Simulation summary

DFT-PBEsol predicts that cubic K3MoSe4 (I-43m) has an energy of formation of -0.82 eV per atom.